Compound, Case, Method, Remark, log10 of the ratio of the uptake rate on Ru(0001) to that on SiOCH at 250 °C, log10 of the ratio of the uptake rate on Ru(0001) to that on SiOCH at 350 °C
"uncovered Ru(0001) compared with a SiOCH surrogate, methylated amorphous SiO₂ carrying 2.8 Si-bound CH₃ and 1.4 OH per nm²", "initial uptake of bis(ethylcyclopentadienyl)ruthenium after the inhibitor methoxytrimethylsilane (100 Pa; a full layer wherever it stays), 10 Pa precursor partial pressure", transition-state theory on optB88-vdW//r2SCAN+rVV10 (no better than guessing on published processes), "r2SCAN+rVV10 missed its lab check on sticking probabilities; first steps on ideal surfaces, not a film's selectivity; one patch of a glass that a learned potential made; the slab may have a lower form; this approach missed its lab check on selectivity; uptake on Ru(0001) is rough; uptake on SiOCH may be too high", 5.2, 3.5